With HISS, we obtain for self-localized holes in the peroxide configuration (q = +2) in an amorphous In-Ga-O network with 1 In to every 1 Ga (on atoms within a few Å of an O site at the VBM, initially bonded to Ga (1.87 Å), In (2.04 Å) and In (2.23 Å)) (remark: a learned potential made the glass; not checked against measurements, and a related check on crystals missed; one site in one model) a transition level below conduction band (+2/0) of 1.64 eV and a transition level above valence band (+2/0) of 1.92 eV. Calculations on N on O's site in amorphous In-Ga-Zn oxide (In:Ga:Zn = 2:1:2) (at an O site originally bonded to Ga at 1.94 Å, Zn at 1.98 Å, Zn at 1.99 Å, In at 2.22 Å) with DFT-HSE06 (remark: a learned potential made the glass; not checked against measurements, and a related check on crystals missed; the RPA puts such levels lower in energy; one site in one model; includes a lasting rearrangement of the glass) yield a transition level below conduction band (+1/-1) of 0.70 eV. With DFT-HSE06, we obtain for an interstitial O$_{2}$ in amorphous InGaZnO_x (In:Ga:Zn = 3:2:1) (site: beside a void, form at q = 0: triplet O$_{2}$, metal bonds: none on either O) (remark: a learned potential made the glass; not checked against measurements, and a related check on crystals missed; one site in one model; includes a lasting rearrangement of the glass) a transition level below conduction band (0/-2) of 0.03 eV and a transition level below conduction band (-1/-2) of 0.29 eV. With DFT-r2SCAN, we obtain for an O vacancy in amorphous InGaZnO4 of low density (5.24 g/cm³) (168-atom sample no. 7) (remark: a learned potential made the glass; not checked against measurements; the RPA puts such levels lower in energy) a transition level below conduction band (+2/0, between each charge's most stable site) of -0.10 eV.